Simulation summary

Compound	Symmetry	Case	Theory	Remark	Electron effective mass m* [m_e]
vanadium oxyphosphate	P4/nmm, tetragonal	2D form, 1 layer thick	r2SCAN meta-GGA	-	2.18
Ga₂GeS	I4̄2d, tetragonal	-	PBEsol+D3	-	0.06
Li₃VS₃Se	R3m, rhombohedral	-	TASK	-	2.64
Ca₃MgO₈ (calcium magnesium oxide)	R3̄, rhombohedral	-	TASK	-	2.65
CsRb2Ag3P2	R-3m	-	r2SCAN meta-GGA	-	0.35
Bi₂Sb₂STe₅	Cm, monoclinic	2D form, 1 layer thick	rev-vdW-DF2	-	0.10
YSI	Pmmn	sheet, 1 layer	HSE06+D3	doubtful	0.54
Mg₂Cd₂TeS₃	Cm, monoclinic	-	HSE06 hybrid DFT	-	0.21
BeTlBr3	C2/m	-	r2SCAN meta-GGA	-	0.52
MgHg₂Se₃ (magnesium mercury selenide)	Imm2, orthorhombic	-	r2SCAN+SOC	-	0.06
Li₅CuO₄ (lithium copper oxide)	P1̄, triclinic	-	r2SCAN-L	doubtful	1.48
ZnVO₃ (zinc vanadium oxide)	Cmcm, orthorhombic	-	DFT-LDA	-	1.39
TeSe2	C2	sheet, 3 layers	DFT-LDA	-	0.61
SiSb₂Te₄	R3̄m, rhombohedral	2D form, 2 layers thick	rev-vdW-DF2	doubtful: the gap is so narrow that the bands may be inverted	0.08
YBiNb2O8	I-4	-	SCAN+rVV10	-	1.53
KTlInF₇ (potassium thallium indium fluoride)	Amm2, orthorhombic	-	DFT (PBEsol)	-	0.47
CsHBr₂	I4/mcm, tetragonal	-	SCAN	-	0.38
MgCdZn₃Te₅ (magnesium cadmium zinc telluride)	R3m, rhombohedral	-	DFT (PBEsol)	-	0.09
Mg2ZnCd2O5	Cm	-	DFT (PBEsol)	-	0.19
ordered CdS₀.₅Te₀.₅	I4̄2d, tetragonal	-	r2SCAN meta-GGA	-	0.11
K2Pb2AsSb	P3m1	-	r2SCAN meta-GGA	-	0.30
BiInSe₃ (bismuth indium selenide)	Pnma, orthorhombic	-	DFT-LDA	-	0.35
Mg₆SSe₅	C2/m, monoclinic	-	DFT (PBEsol)	doubtful	0.29
alpha-MgCl2	R-3m	-	rSCAN	-	0.39